Computed values

Task: estimate the r²SCAN result for W-doped MgZnO2 (Pmc2₁), 12.5% W_Zn, 2.6×10²¹ cm⁻³ (ordered alloy, periodic array of neutral dopants, at the undoped r2SCAN lattice, site symmetry m, no spin-orbit coupling) (remark: not checked against measurements; the host is distorted throughout the cell; another form is close in energy, and other methods may prefer it; the valence band edge is ill-defined).
Answer: theoretical center energy of the second-lowest majority-spin in-gap band relative to Ev 2.68 eV, theoretical bottom of the second-lowest in-gap impurity band in the majority-spin channel, referenced to the valence band maximum 2.54 eV, theoretical E_top − E_VBM of the second-lowest majority-spin impurity band in the gap 2.80 eV, filling of the second-lowest spin-majority impurity band within the gap 100 %, fraction of the second-lowest majority-spin impurity band in the gap localized on W 73 % and fraction of the second-lowest majority-spin in-gap impurity band localized on the neighbors of W 15 %

Q: What does TASK on r2SCAN geometries give for rutile GeO2 (P42/mnm) with W on 4.17% of the Ge sites (1.5×10²¹ cm⁻³) (periodic array of neutral dopants, at the undoped r2SCAN lattice, site symmetry mmm, no spin-orbit coupling) (remark: not checked against measurements; another form is close in energy, and other methods may prefer it)?
A: The theoretical center energy of the second-lowest majority-spin in-gap band relative to Ev is 3.07 eV, the theoretical bottom of the second-lowest in-gap impurity band in the majority-spin channel, referenced to the valence band maximum is 3.03 eV, the theoretical E_top − E_VBM of the second-lowest majority-spin impurity band in the gap is 3.11 eV, the filling of the second-lowest spin-majority impurity band within the gap is 100 %, the fraction of the second-lowest majority-spin impurity band in the gap localized on W is 70 % and the fraction of the second-lowest majority-spin in-gap impurity band localized on the neighbors of W is 19 %.

Task: estimate the r²SCAN result for BAs (F-43m) at 6.25% O occupancy of the As site (2.3×10²¹ O atoms per cm³) (periodic array of neutral dopants, at the undoped r2SCAN lattice, site symmetry mm2, no spin-orbit coupling) (remark: not checked against measurements; the valence band edge is ill-defined).
Answer: theoretical center energy of the second-lowest majority-spin in-gap band relative to Ev 0.66 eV, theoretical bottom of the second-lowest in-gap impurity band in the majority-spin channel, referenced to the valence band maximum 0.42 eV, theoretical E_top − E_VBM of the second-lowest majority-spin impurity band in the gap 0.99 eV, filling of the second-lowest spin-majority impurity band within the gap 0.0 %, fraction of the second-lowest majority-spin impurity band in the gap localized on O 4 % and fraction of the second-lowest majority-spin in-gap impurity band localized on the neighbors of O 52 %